formula & symmetry & method & result \\
\hline
Sr$_2$Mg$_2$Pt & C2/c & r²SCAN & ρλ product along the least favorable axis 32.4 ×10⁻¹⁶ Ω m² \\
W$_3$Mo$_{13}$ & Amm2 & r²SCAN & ρλ product along the least favorable axis 8.39 ×10⁻¹⁶ Ω m² \\
SrPdGeSi2 & I4mm & r²SCAN & ρλ product along the least favorable axis 23.7 ×10⁻¹⁶ Ω m² \\
Ir$_3$Ga$_2$Al & P4/mmm & r²SCAN & ρλ product along the least favorable axis 22.1 ×10⁻¹⁶ Ω m² \\
Zr$_4$Co$_2$In$_3$Sn$_2$ & P2/m & r²SCAN & ρλ product along the least favorable axis 43.2 ×10⁻¹⁶ Ω m² \\
BaMgTl & P4/nmm & r²SCAN & ρλ product along the least favorable axis 196 ×10⁻¹⁶ Ω m² \\
Y$_3$Co & C2/m & r²SCAN & ρλ product along the least favorable axis 63.8 ×10⁻¹⁶ Ω m²; transport spin polarization P$_t$ -16 % \\
Ta$_6$Rh$_5$Pt & Immm & r²SCAN & ρλ product along the least favorable axis 7.86 ×10⁻¹⁶ Ω m² \\